Calculated properties

isolated Re atom on defective free-standing ML 1T-PtSe2 (one V_Se, upper Se sublayer), at the transition state for passing through by r2SCAN+rVV10 -> height relative to the layer mid-plane (negative below) 1.07 angstrom, net Bader charge of Re 0.90 e, Re magnetic moment (Hirshfeld) 2.70 μ_B, total magnetic moment 3 μ_B, nearest-neighbour Re–Pt distance 2.44 angstrom, nearest-neighbour Re–Se distance 2.70 angstrom
otherwise H-capped (2×2) GaN(0001) bearing adatoms of nitrogen, reaction C2H5* + H* → C2H6(g) (recombinative desorption) at an adatom and the nearest rest atom (N-C2H5 and Ga-H), 1.05 nm² cell by transition-state theory on r2SCAN+rVV10 (remark: this method missed its lab check on barriers; the reference surface relaxed to a lower form) -> log10 of the rate constant in s⁻¹ at 700 °C -2.9, log10 of the rate constant in s⁻¹ at 900 °C 0.4, log10 of the rate constant in s⁻¹ at 1100 °C 2.7
non-crystalline In–Ga–Zn oxide with [In]:[Ga]:[Zn] = 2:1:1, Zn atom (bonded to 5 O; 3.73 Å from the defect) at an O vacancy (charge +2; the missing O was bonded to 2 Ga and 1 Zn; nearest metals Zn at 2.0 Å, Ga at 2.2 Å, Ga at 2.3 Å, Ga at 2.5 Å and Ga at 3.3 Å) by HSE06 on r2SCAN geometries (remark: such values missed their lab check; a learned potential made the glass) -> nuclear quadrupole coupling constant C_Q of ⁶⁷Zn -22.1 MHz
otherwise hydrogen-covered silicon (110) face, band of the twist of SiH2 bonded to C and Si (mixed with the rock of CH3 bonded to Si; bend of SiH bonded to three Si; one mode per cell) at the reacting site after the step SiH3CH3(g) → SiH2CH3* + H* (at two bonded surface atoms (bare Si and bare Si)), 1.3 nm² cell by r2SCAN+rVV10 (remark: the product may have lower forms) -> harmonic frequency 609 cm^-1, harmonic wavenumber with deuterium substituted for hydrogen 443 cm^-1
a-SiO2 with OH coverage of 4.1 nm⁻², O atom (in C4H10OSi; bonded to C and Si; accepting an H bond from O) of the adsorbed product of the step O-H* + O-Si(nPr)(OMe)2* → (O)2Si(nPr)(OMe)* + MeOH (earlier: Si(nPr)(OMe)3 binds at O-H and loses OMe as MeOH), coverage 0.69 per nm² by r2SCAN ΔSCF on r2SCAN+rVV10 geometries (remark: its lab check passed, but had no case like this; one small patch, and a learned potential made the glass; the surface is metastable, as it has a lower form; the product may have lower forms) -> O 1s binding energy (referenced to the vacuum level of the adsorbate-free surface, calibrated to one measured line) 538.47 eV, O 1s BE shift from the substrate signal 0.27 eV, O 1s BE shift from the substrate line (initial-state part only) 0.18 eV, final-state component of the O 1s CLS (referenced to the substrate line) 0.09 eV
gaseous dichlorobis(cyclopentadienyl)titanium (TiCp2Cl2), Cl atom (bonded to Ti; one of 2 alike), isolated molecule by HSE06 ΔSCF on r2SCAN+rVV10 geometries -> Cl 2p3/2 ionization potential (IP, relative to vacuum, aligned to one experimental line) 203.75 eV, Cl 2p3/2 core-level shift with respect to H-bound Cl in gaseous HCl -3.64 eV
amorphous In-Ga oxide (In:Ga = 3:1), O atom (bonded to 2 In and 1 Ga; 2.96 Å from the defect) at an O vacancy holding one H (charge +1; as H on metal; the missing O was bonded to 2 In and 1 Ga; nearest metals Ga at 1.8 Å, In at 2.6 Å, In at 2.6 Å, Ga at 2.9 Å and In at 3.6 Å) by r2SCAN meta-GGA (remark: not checked against measurements; a learned potential made the glass; without the cell's charged background, about 0.2 eV higher per unit of positive charge; with the core hole its sign may differ) -> O 1s binding energy shift without final-state effects, relative to the O average in the defect-free film 0.11 eV, initial-state chemical shift of the O 1s XPS binding energy from the same atom's defect-free value 0.08 eV
gas-phase reaction AlH3(NEtMe2) → AlH3 + NEtMe2 by ωB97M(2)//PBE0-D3(BJ) (remark: this method missed its lab check) -> DH_298 (bond dissociation enthalpy) 133.9 kJ/mol
dissociation of MoO(HCl)(NH)Cl* into MoO(NH)Cl* and HCl* on Mo/N-terminated β-Mo2N(001) by harmonic transition-state theory on r2SCAN+rVV10//rev-vdW-DF2 (remark: the same calculation in rev-vdW-DF2 missed its lab check on barriers) -> log10 of the forward rate coefficient in s⁻¹ at 200 °C 11.2, log10 of the forward rate coefficient in s⁻¹ at 300 °C 11.5, log10 of the forward rate coefficient in s⁻¹ at 400 °C 11.7, log10 kb (s⁻¹ per site, unit coverages) at 300 °C 10.7
OSG network (SiCOH) of composition Si32C16O48H32 whose bridging units are 25% CH2, reaction Si-O + H2 → Si-H + H-O of one molecule with one Si-O bond, at one 1.62 Å bond picked for a low product, with the attacked Si bonded to 4 O, and the leaving O to 2 Si at an angle of 162° to the bond by r2SCAN on r2SCAN+rVV10 geometries (remark: the same calculation in r2SCAN+rVV10 missed its lab check on reaction energies; the glass is a bond-switching model) -> reaction energy ΔE referenced to the isolated molecule and the bare glass, negative if favorable 0.90 eV
SrZn5 in Pnma, r2SCAN structure, axes b < c < a by PBEsol + Boltzmann transport with a constant relaxation time (remark: the same calculation in r2SCAN missed its lab check on Hall coefficients for a constant mean free path; a component's sign depends on the scattering that is assumed) -> weak-field ordinary Hall coefficient at 295 K with the magnetic field along the a axis 1.11 ×10⁻¹⁰ m³/C, normal Hall coefficient at 295 K (low field along b, negative for n-type conduction) 0.179 ×10⁻¹⁰ m³/C, ordinary Hall resistivity per unit field ρH/B at 295 K for weak B along c (negative for electron-like conduction) -1.43 ×10⁻¹⁰ m³/C, ordinary Hall coefficient R0 in the weak-field limit at 295 K, averaged over directions (negative for electron-like carriers) -0.047 ×10⁻¹⁰ m³/C
one Re atom on ideal, vacancy-free freestanding monolayer graphene by rev-vdW-DF2 on r2SCAN+rVV10 geometries (remark: the same calculation in r2SCAN+rVV10 missed its lab check; a second code binds it more weakly) -> depth of the deepest binding site below the free-atom energy (positive if bound) 0.05 eV, energy at the top of the pass-through barrier, relative to the atom far from the sheet 5.11 eV